At the DFT (PBEsol) level, HgZrSc (I4mm, #107) shows a phonon-limited resistivity at 300 K along the best direction of 31.13 μΩ cm, a ratio of the highest to the lowest resistivity by direction of 1.80, a phonon-limited resistivity at 77 K by Ziman's formula of 6.40 μΩ cm, a rise of the phonon-limited resistivity with temperature at 300 K of 0.36 % per K, a Drude lifetime of the electrons at 300 K of 14.0 fs and a plasma energy in PBEsol of 3.10 eV. According to r2SCAN+rVV10, from the optical spectrum, Bi₅Pd₄Cs (P-6m2, #187) (wavelength: 633, thickness: 10) has a plasma energy of the free electrons of 3.78 eV. At the hybrid DFT (HSE06) level, LiBiSnI6 (P312) shows a calculated least direct gap of 1.95 eV. According to DFT (r2SCAN), Cs4MgBr6 (I4/mcm) has an energy of formation of -1.94 eV/atom. At the r2SCAN, from the optical spectrum level, Al₄CaSr (F-43m, #216) shows a plasma energy of the free electrons of 5.56 eV. According to DFT (r2SCAN), Be₂Au₂Si (I4/mmm, #139) has a density of 10.29 g/cm³, an energy above competing phases of 212 meV/atom, a cohesive energy of 3.70 eV/atom and a states at Fermi level of 0.28 per eV per atom. At the r2SCAN+rVV10 level, SnNa₄Sb₃ (Pmm2, #25) shows a least plasma energy over polarisations of 1.88 eV, a share of sunlight that a flat surface absorbs of 42 %, a plasmonic quality −ε1/ε2 at 633 nm of 0.76 and a reflectance at 633 nm of 55 %. According to DFT (r2SCAN), Cd₃Li₂SiAs₄ (P-42m, #111) has a calculated Kane energy of the transition across the least direct gap of 3.34 eV and a calculated height of the onset of absorption above the band gap of 0.14 eV. According to vdW-DF3-opt2, Zn₂P₂Se₆ (P-31m, #162) has a net moment of 0.00 μB/atom. According to DFT (r2SCAN), GaOs₃SiP (P2₁2₁2₁, #19) has a density of 13.89 g/cm³, an energy above competing phases of 134 meV/atom and a cohesive energy of 6.08 eV/atom. At the DFT (r2SCAN) level, YLuO₂Te (P4/nmm, #129) shows a density of 7.55 g/cm³, an energy above competing phases of 9 meV/atom and a cohesive energy of 6.48 eV/atom. According to DFT (PBEsol), Y₂CaC₆ (I4/mmm, #139) (wavelength: 532, thickness: 10) has a least plasma energy over polarisations of 4.17 eV, a width of the clear window above the lowest plasmon of 0.81 eV, a reflectance at 532 nm of 49 %, a plasmonic quality −ε1/ε2 at 532 nm of 1.32, a lightness L* of 81 and a redness a* of 9.